Simulation summary

Task: estimate the r2SCAN+rVV10 result for B3-type AlN with Lu at 50% cation-site occupancy (fully relaxed, single Al24Lu24N48 SQS).
Answer: average Bader charge of Al 2.47 e, average Bader charge of Lu 1.90 e and average Bader charge of N -2.19 e

Q: What does r2SCAN+rVV10 give for P42/nmc-phase ZrO2 with 3.12% Al and 3.12% Ga cation substitution, compensated by vacancies on 1.56% of the O sites (fully relaxed, single Zr30AlGaO63 SQS)?
A: The average Bader charge of Al is 2.59 e, the average Bader charge of Zr is 2.69 e, the average Bader charge of Ga is 1.98 e and the average Bader charge of O is -1.35 e.

Q: What does r2SCAN+rVV10 give for w-Al0.75Sc0.25N:Y with Y at 8.33% of cation sites ((0001) thin film under -3% biaxial strain, one quasirandom Al32Sc12Y4N48 supercell)?
A: The average Bader charge of Al is 2.49 e, the average Bader charge of Y is 1.94 e, the average Bader charge of Sc is 1.87 e and the average Bader charge of N is -2.29 e.

Q: What does r2SCAN+rVV10 give for wurtzite AlN with Y on 16.7% of the cation sites ((0001) film at -3% biaxial strain, one quasi-random Al40Y8N48 cell)?
A: The average Bader charge of Al is 2.49 e, the average Bader charge of Y is 1.95 e and the average Bader charge of N is -2.40 e.

Task: estimate the r2SCAN+rVV10 result for B and La co-doped wurtzite AlN (4.17% and 4.17% of cation sites, respectively) (fully relaxed, single Al44B2La2N48 SQS).
Answer: average Bader charge of Al 2.50 e, average Bader charge of B 2.17 e, average Bader charge of La 1.80 e and average Bader charge of N -2.45 e

Q: What does r2SCAN+rVV10 give for polar orthorhombic (Pca21) Hf0.5Zr0.5O2 with Al on 6.25% of the cation sites and compensating vacancies on 1.56% of the O sites (εxx = εyy = +3% referred to the polar phase's (111) plane, this phase's own lowest-energy orientation, one SQS realization, Hf15Zr15Al2O63) (remark: the best-oriented polar phase is strongly distorted)?
A: The average Bader charge of Al is 2.59 e, the average Bader charge of Hf is 2.73 e, the average Bader charge of Zr is 2.68 e and the average Bader charge of O is -1.37 e.

Q: What does r2SCAN+rVV10 give for h-BN-like AlN with 33.3% In substitution on the cation sublattice, layers constrained to be planar (on a wurtzite-phase (0001) template at -2% epitaxial strain, single quasirandom Al32In16N48 supercell)?
A: The average Bader charge of Al is 2.50 e, the average Bader charge of In is 1.59 e and the average Bader charge of N is -2.19 e.

Task: estimate the r2SCAN+rVV10 result for Zn and Si co-doped wurtzite AlN (8.33% and 8.33% of cation sites, respectively) ((0001) thin film under +2% biaxial strain, one quasirandom Al40Zn4Si4N48 supercell).
Answer: average Bader charge of Al 2.50 e, average Bader charge of Zn 1.10 e, average Bader charge of Si 3.13 e and average Bader charge of N -2.43 e